| Crystal | Functional | Remark | Adatom migration barrier for hopping in the most favorable direction [eV] |
|---|---|---|---|
| a single Cu adatom on two layers of pseudomorphic Zn on Cu(111) | r2SCAN+rVV10 | not checked against measurements; the adatom is metastable, as it's lower once it enters or rearranges the surface; the added element's arrangement is assumed | 0.037 |
| lone W atom adsorbed on Ru(0001) with both in-plane lattice constants expanded by 3% | RPBE | not checked against measurements | 0.563 |